DFT results

At the DFT-r2SCAN level, CuInSiTe4 in I-4 (temperature: 300) shows a lattice contribution to the c-axis thermal conductivity at 300 K from Boltzmann transport theory at the r2SCAN level of 3.08 W m-1 K-1.